{"compound": "Y2AlSnC", "space_group": "P4/mmm, #123", "method": "r2SCAN", "color coordinate L*": 76, "CIE 1976 a* coordinate": 2, "CIELAB yellow-blue coordinate b*": 2, "CIELAB chroma": 3}
{"compound": "Pr2Ni12P7", "space_group": "P-6, #174", "method": "r2SCAN", "color coordinate L*": 73, "CIE 1976 a* coordinate": 2, "CIELAB yellow-blue coordinate b*": 6, "CIELAB chroma": 7}
{"compound": "CaLa4P5", "space_group": "Immm", "method": "r2SCAN+rVV10", "color coordinate L*": 59, "CIE 1976 a* coordinate": -1, "CIELAB yellow-blue coordinate b*": 1, "CIELAB chroma": 1}
{"compound": "Mg5Pt2AgIn2", "space_group": "P4/mbm, #127", "method": "r2SCAN", "color coordinate L*": 91, "CIE 1976 a* coordinate": 0.00, "CIELAB yellow-blue coordinate b*": 4, "CIELAB chroma": 4}
{"compound": "Zr2BBi", "space_group": "P6_3/mmc, #194", "method": "r2SCAN", "color coordinate L*": 79, "CIE 1976 a* coordinate": -1, "CIELAB yellow-blue coordinate b*": 8, "CIELAB chroma": 8}
{"compound": "SmPd2As2", "space_group": "I4/mmm", "method": "r2SCAN", "color coordinate L*": 74, "CIE 1976 a* coordinate": 2, "CIELAB yellow-blue coordinate b*": 3, "CIELAB chroma": 3}
{"compound": "EuRhAl4Si2", "space_group": "P4/mmm, #123", "method": "r2SCAN", "color coordinate L*": 77, "CIE 1976 a* coordinate": 0.00, "CIELAB yellow-blue coordinate b*": 1, "CIELAB chroma": 1}
{"compound": "Sc2Rh3Sn", "space_group": "P-3m1", "method": "r2SCAN", "color coordinate L*": 71, "CIE 1976 a* coordinate": 1, "CIELAB yellow-blue coordinate b*": 10, "CIELAB chroma": 10}
{"compound": "LaPtAl2", "space_group": "Cmcm", "method": "r2SCAN", "color coordinate L*": 80, "CIE 1976 a* coordinate": -1, "CIELAB yellow-blue coordinate b*": 5, "CIELAB chroma": 6}
{"compound": "Y2PdPt", "space_group": "P2_1/m, #11", "method": "r2SCAN", "color coordinate L*": 73, "CIE 1976 a* coordinate": 1, "CIELAB yellow-blue coordinate b*": 0.00, "CIELAB chroma": 1}
{"compound": "Y2ScSi2", "space_group": "P4/mbm, #127", "method": "r2SCAN", "color coordinate L*": 74, "CIE 1976 a* coordinate": 0.00, "CIELAB yellow-blue coordinate b*": -2, "CIELAB chroma": 2}
{"compound": "LaYAu3", "space_group": "Cmcm, #63", "method": "r2SCAN", "color coordinate L*": 79, "CIE 1976 a* coordinate": 0.00, "CIELAB yellow-blue coordinate b*": 11, "CIELAB chroma": 11}
{"compound": "Y3AuAl3Ge2", "space_group": "P-62m", "method": "r2SCAN", "color coordinate L*": 77, "CIE 1976 a* coordinate": 1, "CIELAB yellow-blue coordinate b*": -4, "CIELAB chroma": 4}
{"compound": "Mg4TaPd5", "space_group": "P4/mmm", "method": "r2SCAN", "color coordinate L*": 84, "CIE 1976 a* coordinate": -3, "CIELAB yellow-blue coordinate b*": 9, "CIELAB chroma": 10}
{"compound": "Pr2Rh3Si", "space_group": "R-3m, #166", "method": "r2SCAN", "color coordinate L*": 79, "CIE 1976 a* coordinate": 1, "CIELAB yellow-blue coordinate b*": 3, "CIELAB chroma": 3}
{"compound": "Sr2PtAu", "space_group": "P2_1/m, #11", "method": "r2SCAN", "color coordinate L*": 71, "CIE 1976 a* coordinate": 0.00, "CIELAB yellow-blue coordinate b*": 4, "CIELAB chroma": 4}
{"compound": "Hf2Co3Ir", "space_group": "R-3m, #166", "method": "r2SCAN", "color coordinate L*": 81, "CIE 1976 a* coordinate": 0.00, "CIELAB yellow-blue coordinate b*": 1, "CIELAB chroma": 1}
{"compound": "Y4Pt3", "space_group": "R-3, #148", "method": "r2SCAN", "color coordinate L*": 78, "CIE 1976 a* coordinate": -1, "CIELAB yellow-blue coordinate b*": 11, "CIELAB chroma": 11}
{"compound": "Ca2Au4Al5", "space_group": "Fmmm, #69", "method": "r2SCAN", "color coordinate L*": 82, "CIE 1976 a* coordinate": 0.00, "CIELAB yellow-blue coordinate b*": 3, "CIELAB chroma": 3}
{"compound": "CaPaNi2P2", "space_group": "P-3m1, #164", "method": "r2SCAN", "color coordinate L*": 75, "CIE 1976 a* coordinate": -1, "CIELAB yellow-blue coordinate b*": 9, "CIELAB chroma": 9}
{"compound": "Ca2Au7", "space_group": "Cmcm, #63", "method": "r2SCAN", "color coordinate L*": 83, "CIE 1976 a* coordinate": 2, "CIELAB yellow-blue coordinate b*": 11, "CIELAB chroma": 11}
{"compound": "Pd7InBi2", "space_group": "I4/mmm, #139", "method": "r2SCAN", "color coordinate L*": 84, "CIE 1976 a* coordinate": 0.00, "CIELAB yellow-blue coordinate b*": 6, "CIELAB chroma": 6}
{"compound": "Y8NSe3S3", "space_group": "R-3m, #166", "method": "r2SCAN", "color coordinate L*": 75, "CIE 1976 a* coordinate": 7, "CIELAB yellow-blue coordinate b*": 10, "CIELAB chroma": 12}
{"compound": "FeCo2CuN", "space_group": "P4/mmm, #123", "method": "r2SCAN", "color coordinate L*": 75, "CIE 1976 a* coordinate": -5, "CIELAB yellow-blue coordinate b*": 1, "CIELAB chroma": 5}
{"compound": "La2VAgN", "space_group": "P4/mmm", "method": "r2SCAN", "color coordinate L*": 77, "CIE 1976 a* coordinate": -1, "CIELAB yellow-blue coordinate b*": 5, "CIELAB chroma": 5}
{"compound": "TiCo2Al3", "space_group": "P4/mmm, #123", "method": "r2SCAN", "color coordinate L*": 74, "CIE 1976 a* coordinate": 2, "CIELAB yellow-blue coordinate b*": 3, "CIELAB chroma": 4}
{"compound": "Fe5ZnAl2", "space_group": "I4/mmm, #139", "method": "r2SCAN", "color coordinate L*": 77, "CIE 1976 a* coordinate": 1, "CIELAB yellow-blue coordinate b*": 2, "CIELAB chroma": 2}
{"compound": "Mg3HfZr3", "space_group": "P6_3/m, #176", "method": "r2SCAN", "color coordinate L*": 80, "CIE 1976 a* coordinate": -1, "CIELAB yellow-blue coordinate b*": -3, "CIELAB chroma": 3}
{"compound": "SrYNi2Si4", "space_group": "Amm2", "method": "r2SCAN", "color coordinate L*": 71, "CIE 1976 a* coordinate": 1, "CIELAB yellow-blue coordinate b*": 2, "CIELAB chroma": 2}
{"compound": "Au4Al", "space_group": "P2_13, #198", "method": "r2SCAN", "color coordinate L*": 86, "CIE 1976 a* coordinate": 0.00, "CIELAB yellow-blue coordinate b*": 2, "CIELAB chroma": 2}
{"compound": "Ni2PtSb", "space_group": "P4/mmm, #123", "method": "r2SCAN", "color coordinate L*": 82, "CIE 1976 a* coordinate": 0.00, "CIELAB yellow-blue coordinate b*": 8, "CIELAB chroma": 8}
{"compound": "Zr2NiIr3Si4", "space_group": "P-4m2, #115", "method": "r2SCAN", "color coordinate L*": 75, "CIE 1976 a* coordinate": 4, "CIELAB yellow-blue coordinate b*": -1, "CIELAB chroma": 4}